Calculated properties

PbPo3Sn2(103) surface (I4/mmm) by r²SCAN+rVV10 → surface energy γ 0.41 J/m²
Ag3NaNiO6Pb (P312) by r²SCAN+U → formation energy from the elements -0.78 eV/atom
Li2HfWN4 (lithium hafnium tungsten nitride) (Pmn21) by r²SCAN → G-modulus 50.7 GPa, modulus of elasticity in tension 131 GPa
Al6Ge5 (aluminum germanide) (R-3c) by r²SCAN → net magnetization 0.00 μB per atom
Cd3GaSSbSe2 (Pmm2) by r²SCAN → ρ_calc 5.33 g cm⁻³, cohesive energy 2.68 eV/atom
BaLaScTiO6 (R3) by r²SCAN with the gap of HSE06, with independent particles → largest principal static electronic refractive index n(0) 2.16, WDD single-effective-oscillator energy Eo 8.5 eV
Pd2HfS6 (palladium hafnium sulfide) (P-3m1) by r²SCAN+rVV10 → mh* along the heaviest direction 1.30 m₀, separation ΔE between the top valence band and the next lower band at the hole band edge 0.78 eV, smallest energy separation to the next band among states near the valence band maximum 0.54 eV, magnitude of the exchange splitting of the valence band edge 0.00 eV
ordered GaAs0.75P0.25 (P-43m) by strained cells' stresses (r²SCAN) → longitudinal modulus M passed to AMSET 143 GPa
monoclinic Nb2O6Sr by r²SCANh → formation energy from the elements -3.14 eV/atom
Rb2ZrAs2 (P-4m2) by r²SCAN+rVV10 → atomic volume 31.9 Å3/atom
KBaAu4 intermetallic (P6/mmm) by r²SCAN → net magnetization 0.00 μB per atom
NaCa2AlSe4 (sodium calcium aluminum selenide) (Pmn21) by r²SCAN → formation energy from the elements -1.72 eV/atom
AlGa4Mn2Ni8Si (R-3m) by r²SCAN, with independent particles → film extinction coefficient at 193 nm 2.18, film RI at 193 nm 2.14, absorber thickness for OD = 3 at λ = 193 nm 48 nm
half-Heusler PtScSn by linear response in r²SCAN → λe-ph 0.43
AcTiO3 (actinium titanium oxide) (I4/mcm) by r²SCAN → minimum plasma frequency over polarization directions 1.01 eV, intermediate principal plasma energy normalized to the largest 1, solar absorptance of a flat surface 67 %, luminous transmittance in daylight (10 nm film) 90 %, localised surface plasmon Q factor (−ε1/ε2) for 633 nm light 0.00, R at 633 nm 12 %
BaW6Br3Cl11 (P21), (110) surface by r²SCAN → surface energy γ 0.11 J/m²